According to DFT-PBEsol, HfFeAs in P-62m (remark: not the ground state) has a mass per unit volume of 11.70 g/cm3, a mean NN distance of 2.513 Å, a lattice parameter a of 6.458 Å, a c-axis lattice parameter of 3.646 Å and an average of the 15 shortest interatomic distances from the Hf site of 2.958 Å.
At the DFT-r2SCAN level, Ru₇IrNi₂ in #156 shows a mass per unit volume of 12.92 g/cm3, a mean NN distance of 2.586 Å, a lattice parameter a of 2.687 Å, a c-axis lattice parameter of 20.91 Å and an average of the 12 shortest interatomic distances from the Ir site of 2.687 Å.
According to DFT-r2SCAN, Au4AgSb in C2/m has a mass per unit volume of 14.93 g/cm3, a mean NN distance of 2.902 Å, a lattice parameter a of 4.939 Å, a lattice parameter b of 9.736 Å, a c-axis lattice parameter of 4.881 Å and a conventional unit cell angle β of 105.4 deg.
According to DFT-r2SCAN, ZnY₂Pd₃ in #123 (-2% (001) biaxial strain) has a mass per unit volume of 8.303 g/cm3.
At the DFT-PBEsol level, Cd₃Hg₃SSe₅ in #156 shows a mass per unit volume of 6.737 g/cm3, a mean NN distance of 2.619 Å, a lattice parameter a of 4.297 Å, a c-axis lattice parameter of 21.05 Å and an average of the 4 shortest interatomic distances from the Hg site of 2.637 Å.
At the DFT-HSE06 level, Mg2GeO4 in Cmc21 shows a mass per unit volume of 4.701 g/cm3, a mean NN distance of 1.921 Å, a lattice parameter a of 2.854 Å, a lattice parameter b of 9.587 Å, a c-axis lattice parameter of 9.565 Å and an average of the 6 shortest interatomic distances from the Ge site of 1.914 Å. In the lab, Mg2GeO4 (orthorhombic, Pnma) shows a density of 4.02 g/cm³.
At the DFT-HSE06 level, HgMnSSe in #8 shows a mass per unit volume of 5.864 g/cm3, a mean NN distance of 2.524 Å, a lattice parameter a of 15.41 Å, a lattice parameter b of 4.206 Å, a c-axis lattice parameter of 7.225 Å and a conventional unit cell angle β of 117.6 deg.
According to DFT-r2SCAN, GaB₄AsSb₄ in #8 has a mass per unit volume of 5.898 g/cm3, a mean NN distance of 2.247 Å, a lattice parameter a of 12.47 Å, a lattice parameter b of 3.760 Å, a c-axis lattice parameter of 9.289 Å and a conventional unit cell angle β of 119.2 deg.